{"formula": "VCrMnGe", "sg": "F-43m", "xc": "LDA", "remark": "doubtful", "E_f [eV per atom]": -0.2}